First-principles data

## Ru(PF₃)₅ adsorbed on Ru(0001) already carrying 5.0 O adatoms per square nanometre, A = 1.59 nm²
RPBE//rev-vdW-DF2 results
remark: the same calculation in rev-vdW-DF2 missed its lab check on clean surfaces
ΔE_ads (negative for stable adsorption): 0.43 eV
ΔE_ads relative to the clean surface (positive = weaker adsorption): 0.01 eV

## bixbyite In₂O₃, Zn_In–Ti_In center, charge +1, spin 1/2, on the In site with 6 O at a mean 2.19 Å and the In site with 6 O at a mean 2.19 Å, about C1 symmetry, nucleus: Ti with 6 O at 1.88 to 2.16 Å, part of the defect, 5.7 Å from the atom with the most spin
DD-PBE0 on HSE06 geometries results
remark: transition-metal guests' couplings missed their lab check; a lower, rearranged state exists
⁴⁷Ti Fermi contact term a_iso: 0.03 MHz
⁴⁷Ti anisotropic hyperfine coupling b (A∥ = a + 2b): -0.02 MHz